DFT results

Crystal  Case  Method  Remark  Result
(110) surface of germanium with every outermost atom terminated by a single hydrogen atom  etch step (*Ge)(*GeH)2Ge(OH) + H2O(g) + H2O(g) → (*GeH)2Ge(OH)2 + *GeH + H2O(g) (H2O breaking the Ge-Ge back bond, with a second H2O as the proton's relay), periodic slab with a lateral area of 1.36 nm²  r2SCAN+rVV10  -  length of the new germanium–oxygen bond in the reaction product 1.79 Å; length of the new germanium–hydrogen bond in the reaction product 1.55 Å
H-terminated Si₀.₅Ge₀.₅(100)-(2×1) with one H per dimer atom  etch step (*Ge)(*Si)Ge(OH)2 + H2O(g) + H2O(g) → (*Ge)Ge(OH)3 + *SiH + H2O(g) (H2O breaking the Ge-Si back bond, with a second H2O as the proton's relay; once the site has reacted with 1 H2O), reacting Ge with initial Ge–O 1.79, 1.80 Å, Ge–Si 2.40 Å and Ge–Ge 2.44 Å, 2.40 Å bond cleaved, 1.22 nm² supercell  r2SCAN+rVV10  one random arrangement of the alloy  length of the new germanium–oxygen bond in the reaction product 1.79 Å; length of the new silicon–hydrogen bond in the reaction product 1.49 Å